Computed values

Crystal  System  Functional  Remark  Work function [eV]  lab value
(001)-oriented cubic NiO surface  thickness t = 8.4 Å  PBE  not the ground state  4.40  NiO (NaCl type, Fm-3m): work function = 5.55 eV